When the (110) surface of CsCdAlAs2 (Pnma) is calculated with r2SCAN+rVV10, the surface energy is 0.60 J/m².